Simulation summary

According to DFT (LDA), a B1-MgO/B1-BeO (111) superlattice (single C2/m domain at 0 K, 5 then 1 cation planes repeated, cell clamped at its stress-free dimensions, pseudocubic axes c ≥ b ≥ a) (remark: not checked against measurements; r2SCAN+rVV10 misses the rise in permittivity seen in real (Be,Mg)O films) has a smallest eigenvalue of the static dielectric tensor of 8.31, an intermediate principal static relative permittivity of 9.52 and a static relative permittivity ε_r (maximum principal value) of 10.5.
According to r2SCAN+rVV10 with PBEsol's Born charges and ε∞, rutile TiO2 with 2 Ti replaced by Gd and 1 oxygen vacancy in a supercell of 8 formula units (lowest-energy configuration found, relaxed to zero stress, space group C2, ideal rutile axes with a ≤ b, single domain at 0 K and constant strain) (remark: this method missed its lab check; undoped rutile TiO2 comes out much too soft) has a smallest eigenvalue of the static dielectric tensor of 13.9, an intermediate principal static relative permittivity of 46.0 and a static relative permittivity ε_r (maximum principal value) of 52.8.
At the DFT-PBEsol level, TiO2:Al,Cl (rutile, 1 Al_Ti + 1 Cl_O in 16 f.u.) (minimum-energy arrangement among those tried, cell and ions relaxed to zero stress, Cm, a ≤ b along the undistorted rutile axes, single-domain state, fixed cell, 0 K) (remark: the same calculation in r2SCAN+rVV10 missed its lab check; the rutile cell can't hold a distortion that may lower it; a very soft mode makes the permittivity uncertain along one axis; the cell is polar, so this may be a frozen ferroelectric's response; undoped rutile TiO2 comes out much too soft) shows a smallest eigenvalue of the static dielectric tensor of 49.6, an intermediate principal static relative permittivity of 174 and a static relative permittivity ε_r (maximum principal value) of 473.
According to DFT-PBEsol, a perovskite SrTiO3 supercell of 4 formula units with 1 Ti replaced by Sc and another 1 by Ta (most stable configuration found, fully relaxed, P1 symmetry, pseudocubic a ≤ b ≤ c, clamped single-domain values at 0 K) (remark: the same calculation in r2SCAN+rVV10 missed its lab check; a very soft mode makes the permittivity uncertain along one axis; functionals disagree over twofold along one direction; functionals disagree on how polar it is; the cell is polar, so this may be a frozen ferroelectric's response; omits the quantum motion that keeps real SrTiO3 non-polar) has a smallest eigenvalue of the static dielectric tensor of 61.3, an intermediate principal static relative permittivity of 79.4 and a static relative permittivity ε_r (maximum principal value) of 90.9.
At the DFT-PBEsol level, Ruddlesden-Popper Ca3Ti2O7 (stress-free, space group Cmc21, the ideal Ruddlesden-Popper cell's axes a ≤ b, single domain at 0 K and fixed strain) (remark: the same calculation in r2SCAN+rVV10 missed its lab check; the cell is polar, so this may be a frozen ferroelectric's response) shows a smallest eigenvalue of the static dielectric tensor of 26.6, an intermediate principal static relative permittivity of 83.0 and a static relative permittivity ε_r (maximum principal value) of 98.1.
At the DFT-PBEsol level, rutile TiO2 with 1 Ti replaced by Ga and 1 by Ta in a supercell of 8 formula units (minimum-energy arrangement among those tried, cell and ions relaxed to zero stress, Cm, a ≤ b along the undistorted rutile axes, single-domain state, fixed cell, 0 K) (remark: the same calculation in r2SCAN+rVV10 missed its lab check; the cell is polar, so this may be a frozen ferroelectric's response; undoped rutile TiO2 comes out much too soft) shows a smallest eigenvalue of the static dielectric tensor of 114, an intermediate principal static relative permittivity of 169 and a static relative permittivity ε_r (maximum principal value) of 181.
According to r2SCAN+rVV10 with PBEsol's Born charges and ε∞, rutile TiO2 with 3 Te for Ti in 8 formula units (one quasi-random cell, stress-free, space group C2, the ideal rutile cell's axes a ≤ b, single domain at 0 K and fixed strain) (remark: this method missed its lab check; the cell is polar, so this may be a frozen ferroelectric's response; undoped rutile TiO2 comes out much too soft) has a smallest eigenvalue of the static dielectric tensor of 13.5, an intermediate principal static relative permittivity of 84.1 and a static relative permittivity ε_r (maximum principal value) of 92.5.
At the DFT-PBEsol level, the anatase polymorph of TiO2 with 1 Er and 1 Ta incorporated substitutionally at Ti sites for every 8 formula units (stress-free P1 cell, most stable atomic arrangement found, axes from the ideal anatase lattice (a ≤ b), evaluated for a single domain at 0 K with strain clamped) (remark: the same calculation in r2SCAN+rVV10 missed its lab check; the cell is polar, so this may be a frozen ferroelectric's response) shows a smallest eigenvalue of the static dielectric tensor of 22.5, an intermediate principal static relative permittivity of 60.6 and a static relative permittivity ε_r (maximum principal value) of 66.6.
At the DFT-PBEsol level, the perovskite phase of BaZrO3 ((001)-oriented film under 0% biaxial strain, space group C2/m, pseudocubic axes with a ≤ b, single domain, 0 K, constant strain) (remark: not checked against measurements; its symmetry isn't settled) shows a smallest eigenvalue of the static dielectric tensor of 51.5, an intermediate principal static relative permittivity of 59.3 and a static relative permittivity ε_r (maximum principal value) of 59.8.
At the DFT-PBEsol level, rutile-phase TiO2 with 4 substitutional Hf on the Ti sublattice per 8-formula-unit supercell (one special quasirandom structure, stress-free, Cm, axes referred to ideal rutile with a ≤ b, single-domain state at 0 K, strain held fixed) (remark: the same calculation in r2SCAN+rVV10 missed its lab check; the cell is polar, so this may be a frozen ferroelectric's response; undoped rutile TiO2 comes out much too soft) shows a smallest eigenvalue of the static dielectric tensor of 36.5, an intermediate principal static relative permittivity of 79.7 and a static relative permittivity ε_r (maximum principal value) of 122.
At the DFT-PBEsol level, perovskite SrHfO3 with 1 Ga for Hf and 1 Nb for Hf in 8 formula units (lowest arrangement found, stress-free, space group P-1, pseudocubic axes a ≤ b ≤ c, single domain at 0 K and fixed strain) (remark: the same calculation in r2SCAN+rVV10 missed its lab check) shows a smallest eigenvalue of the static dielectric tensor of 30.6, an intermediate principal static relative permittivity of 33.3 and a static relative permittivity ε_r (maximum principal value) of 43.4.
At the r2SCAN+rVV10 with PBEsol's Born charges and ε∞ level, a (101)-oriented TiO2/SnO2 superlattice in the rutile structure (1 and 1 cation planes in turn, stress-free, space group Pc, the ideal rutile cell's axes, single domain at 0 K and fixed strain) (remark: this method missed its lab check; the cell is polar, so this may be a frozen ferroelectric's response; undoped rutile TiO2 comes out much too soft) shows a smallest eigenvalue of the static dielectric tensor of 22.8, an intermediate principal static relative permittivity of 50.2 and a static relative permittivity ε_r (maximum principal value) of 58.1.
At the DFT (LDA) level, perovskite LaScO3 (stress-free, space group Pnma, pseudocubic axes a ≤ b ≤ c, single domain at 0 K and fixed strain) shows a smallest eigenvalue of the static dielectric tensor of 28.1, an intermediate principal static relative permittivity of 30.5 and a static relative permittivity ε_r (maximum principal value) of 30.6.
At the r2SCAN+rVV10 with PBEsol's Born charges and ε∞ level, perovskite SrTiO3 ((001) film clamped to the lattice of SrIrO3, space group Ima2, pseudocubic axes a ≤ b, single domain at 0 K and fixed strain) (remark: this method missed its lab check; the cell is polar, so this may be a frozen ferroelectric's response; omits the quantum motion that keeps real SrTiO3 non-polar) shows a smallest eigenvalue of the static dielectric tensor of 78.9, an intermediate principal static relative permittivity of 217 and a static relative permittivity ε_r (maximum principal value) of 221.
According to DFT (LDA), rutile TiO2 with 1 Sr for Ti and 2 interstitial H in 8 formula units (lowest arrangement found, stress-free, space group Cm, the ideal rutile cell's axes a ≤ b, single domain at 0 K and fixed strain) (remark: the same calculation in r2SCAN+rVV10 missed its lab check; the rutile cell is partly reconstructed; functionals disagree on how polar it is; one mode may be slightly unstable; undoped rutile TiO2 comes out much too soft) has a smallest eigenvalue of the static dielectric tensor of 25.1, an intermediate principal static relative permittivity of 44.7 and a static relative permittivity ε_r (maximum principal value) of 74.5.
According to DFT (LDA), rutile TiO2 with 2 Bi for Ti and 1 O vacancy in 16 formula units (lowest arrangement found, stress-free, space group Cm, the ideal rutile cell's axes a ≤ b, single domain at 0 K and fixed strain) (remark: the same calculation in r2SCAN+rVV10 missed its lab check; the rutile cell can't hold a distortion that may lower it; the cell is polar, so this may be a frozen ferroelectric's response; undoped rutile TiO2 comes out much too soft) has a smallest eigenvalue of the static dielectric tensor of 93.3, an intermediate principal static relative permittivity of 147 and a static relative permittivity ε_r (maximum principal value) of 329.
At the DFT (LDA) level, anatase TiO2 co-doped with 1 Ba substituting for Ti and 2 interstitial H per 16 formula units (stress-free C2 cell, most stable atomic arrangement found, axes from the ideal anatase lattice (a ≤ b), evaluated for a single domain at 0 K with strain clamped) (remark: the same calculation in r2SCAN+rVV10 missed its lab check) shows a smallest eigenvalue of the static dielectric tensor of 26.6, an intermediate principal static relative permittivity of 37.6 and a static relative permittivity ε_r (maximum principal value) of 38.8.
At the DFT-PBEsol level, rutile-phase TiO2 containing 4 Al in place of Ti and 2 vacant O sites per 12 formula units (lowest arrangement found, stress-free, space group Pmma, the ideal rutile cell's axes a ≤ b, single domain at 0 K and fixed strain) (remark: the same calculation in r2SCAN+rVV10 missed its lab check; undoped rutile TiO2 comes out much too soft) shows a smallest eigenvalue of the static dielectric tensor of 17.0, an intermediate principal static relative permittivity of 24.4 and a static relative permittivity ε_r (maximum principal value) of 45.0.
At the r2SCAN+rVV10 with PBEsol's Born charges and ε∞ level, a (001)-oriented SrTiO3/BaTiO3 perovskite superlattice (1 and 1 cation planes in turn, stress-free, space group Cm, pseudocubic axes a ≤ b, single domain at 0 K and fixed strain) (remark: this method missed its lab check; functionals disagree over twofold along one direction; the cell is polar, so this may be a frozen ferroelectric's response; omits the quantum motion that keeps real SrTiO3 non-polar) shows a smallest eigenvalue of the static dielectric tensor of 60.3, an intermediate principal static relative permittivity of 126 and a static relative permittivity ε_r (maximum principal value) of 134.
At the DFT (LDA) level, (Sc, F) co-substituted perovskite SrTiO3 (1 Sc on Ti sites and 1 F on O sites per 8 formula units) (lowest-energy configuration found, relaxed at zero stress, space group Cm, pseudocubic axes a ≤ b ≤ c, single domain, clamped, 0 K) (remark: the same calculation in r2SCAN+rVV10 missed its lab check; a very soft mode makes the permittivity uncertain along one axis; the cell is polar, so this may be a frozen ferroelectric's response; omits the quantum motion that keeps real SrTiO3 non-polar) shows a smallest eigenvalue of the static dielectric tensor of 161, an intermediate principal static relative permittivity of 215 and a static relative permittivity ε_r (maximum principal value) of 495.
At the DFT-PBEsol level, Ge-substituted anatase TiO2 (4 Ge on Ti sites per 8 formula units) (single stress-free SQS cell, P2221, axes as in undistorted anatase, a ≤ b, mechanically clamped monodomain at 0 K) (remark: the same calculation in r2SCAN+rVV10 missed its lab check) shows a smallest eigenvalue of the static dielectric tensor of 14.7, an intermediate principal static relative permittivity of 22.9 and a static relative permittivity ε_r (maximum principal value) of 25.0.
At the DFT (LDA) level, rutile TiO2 with 2 Ti replaced by Ga and 1 by W in a supercell of 8 formula units (lowest arrangement found, stress-free, space group C2/m, the ideal rutile cell's axes a ≤ b, single domain at 0 K and fixed strain) (remark: the same calculation in r2SCAN+rVV10 missed its lab check; a very soft mode makes the permittivity uncertain along one axis; functionals disagree over twofold along one direction; functionals disagree on whether it's polar; its symmetry isn't settled; undoped rutile TiO2 comes out much too soft) shows a smallest eigenvalue of the static dielectric tensor of 66.0, an intermediate principal static relative permittivity of 208 and a lower bound on the highest principal static permittivity of 500.
According to DFT (LDA), rutile TiO2 with 4 Ti replaced by Ta, plus 1 Ti vacancy, per 12 formula units (lowest arrangement found, stress-free, space group Pmmm, the ideal rutile cell's axes a ≤ b, single domain at 0 K and fixed strain) (remark: the same calculation in r2SCAN+rVV10 missed its lab check; the rutile cell can't hold a distortion that may lower it; functionals disagree on whether it's polar; undoped rutile TiO2 comes out much too soft) has a smallest eigenvalue of the static dielectric tensor of 99.4, an intermediate principal static relative permittivity of 244 and a static relative permittivity ε_r (maximum principal value) of 367.
According to DFT (LDA), perovskite SrZrO3 ((110) film at 0% biaxial strain, space group P-1, pseudocubic axes a ≤ b, single domain at 0 K and fixed strain) (remark: not checked against measurements) has a smallest eigenvalue of the static dielectric tensor of 30.2, an intermediate principal static relative permittivity of 32.3 and a static relative permittivity ε_r (maximum principal value) of 35.6.
According to DFT (LDA), rutile TiO2 with 2 Ti replaced by La and 1 by W in a supercell of 8 formula units (lowest-energy configuration found, relaxed to zero stress, space group P1, ideal rutile axes with a ≤ b, single domain at 0 K and constant strain) (remark: the same calculation in r2SCAN+rVV10 missed its lab check; the rutile cell is partly reconstructed; undoped rutile TiO2 comes out much too soft) has a smallest eigenvalue of the static dielectric tensor of 15.4, an intermediate principal static relative permittivity of 21.9 and a static relative permittivity ε_r (maximum principal value) of 39.9.
According to r2SCAN+rVV10 with PBEsol's Born charges and ε∞, rutile TiO2 with 1 Zr for Ti in 8 formula units ((110) film clamped to the lattice of IrO2, space group P1, the ideal rutile cell's axes a ≤ b, single domain at 0 K and fixed strain) (remark: this method missed its lab check; for one orientation of the dopants; the cell is polar, so this may be a frozen ferroelectric's response; undoped rutile TiO2 comes out much too soft) has a smallest eigenvalue of the static dielectric tensor of 191, an intermediate principal static relative permittivity of 216 and a static relative permittivity ε_r (maximum principal value) of 416.
According to DFT (LDA), Sr-site-substituted SrTiO3 in the perovskite structure (1 Ba per 4 f.u.) ((110) film at +2% biaxial strain, space group Pm, pseudocubic axes a ≤ b, single domain at 0 K and fixed strain) (remark: the same calculation in r2SCAN+rVV10 missed its lab check; a very soft mode makes the permittivity uncertain normal to the film; for one orientation of the dopants; the cell is polar, so this may be a frozen ferroelectric's response; omits the quantum motion that keeps real SrTiO3 non-polar) has a smallest eigenvalue of the static dielectric tensor of 53.0, an intermediate principal static relative permittivity of 178 and a static relative permittivity ε_r (maximum principal value) of 264.
At the DFT (LDA) level, rutile-phase TiO2 with 1 substitutional Zr on the Ti sublattice per 8-formula-unit supercell (single-domain pseudomorphic (101) film on MoO2, P1 symmetry, referred to the ideal rutile axes, at constant strain and 0 K) (remark: the same calculation in r2SCAN+rVV10 missed its lab check; for one orientation of the dopants; the cell is polar, so this may be a frozen ferroelectric's response; undoped rutile TiO2 comes out much too soft) shows a smallest eigenvalue of the static dielectric tensor of 116, an intermediate principal static relative permittivity of 170 and a static relative permittivity ε_r (maximum principal value) of 220.
According to DFT-PBEsol, Sr-site-substituted SrTiO3 in the perovskite structure (1 Ba per 4 f.u.) ((110) film clamped to the lattice of SrRuO3, space group Pm, pseudocubic axes a ≤ b, single domain at 0 K and fixed strain) (remark: the same calculation in r2SCAN+rVV10 missed its lab check; functionals disagree over twofold along one direction; functionals give different space groups; for one orientation of the dopants; the cell is polar, so this may be a frozen ferroelectric's response; omits the quantum motion that keeps real SrTiO3 non-polar) has a smallest eigenvalue of the static dielectric tensor of 96.1, an intermediate principal static relative permittivity of 156 and a static relative permittivity ε_r (maximum principal value) of 500.
At the DFT (LDA) level, rutile TiO2 ((101) film strained 50% of the way to the lattice of WO2, space group P1, the ideal rutile cell's axes, single domain at 0 K and fixed strain) (remark: the same calculation in r2SCAN+rVV10 missed its lab check; undoped rutile TiO2 comes out much too soft) shows a smallest eigenvalue of the static dielectric tensor of 140, an intermediate principal static relative permittivity of 232 and a static relative permittivity ε_r (maximum principal value) of 600.
At the DFT (LDA) level, rutile TiO2 with 2 Ti replaced by Ga and 1 oxygen vacancy in a supercell of 8 formula units (film orientation: (110), biaxial strain: -2%, space group: Cm, configuration: lowest in energy found, axes: ideal rutile with a ≤ b, conditions: single domain, 0 K, fixed strain) (remark: the same calculation in r2SCAN+rVV10 missed its lab check; for one orientation of the dopants; the cell is polar, so this may be a frozen ferroelectric's response; undoped rutile TiO2 comes out much too soft) shows a smallest eigenvalue of the static dielectric tensor of 33.9, an intermediate principal static relative permittivity of 38.9 and a static relative permittivity ε_r (maximum principal value) of 131.
According to DFT (LDA), rutile TiO2 with 3 Sn for Ti in 8 formula units (one quasi-random cell, stress-free, space group Imm2, the ideal rutile cell's axes a ≤ b, single domain at 0 K and fixed strain) (remark: the same calculation in r2SCAN+rVV10 missed its lab check; functionals give different space groups; the cell is polar, so this may be a frozen ferroelectric's response; undoped rutile TiO2 comes out much too soft) has a smallest eigenvalue of the static dielectric tensor of 45.1, an intermediate principal static relative permittivity of 50.7 and a static relative permittivity ε_r (maximum principal value) of 63.5.